First-principles data

r2SCAN run on CrWN2 in Amm2 finished: atomic volume = 10 Å3/atom
r²SCANh run on Ca8Mg8Ti3Si5O32 in Pm finished: atomic volume = 12 Å3/atom
r²SCAN+rVV10 run on RbCuMnF6 in C2/c finished: crystal density = 3.97 g/cm³, decomposition energy (negative if stable) = 16 meV/atom, cohesive energy = 4.15 eV/atom
PBE run on BiTeI (bismuth telluroiodide) in P3m1 finished: net spin moment = 0.0 μB per atom
the learned potential PET-OMat, at its own relaxed structure and not DFT's run on Nd2Cu4Zn2As5 in R-3m finished: volume after relaxation with a machine learning potential = 20.31 Å3/atom, E_f (MLIP energies, MLIP-relaxed geometries) = -0.475 eV/atom, MLIP energy above competing phases (MLIP-relaxed structures) = 71 meV/atom
r2SCAN run on Li2LaAs in Cmcm finished: formation energy = -0.8 eV/atom
r²SCAN+U run on Li3Ni4F18 in P321 finished: crystal density = 3.80 g/cm³, decomposition energy (negative if stable) = 66 meV/atom, N(EF) = 0.51 per eV per atom
HSE06 run on LiBi3O4Br2 in Amm2 finished: calculated band gap = 3.3 eV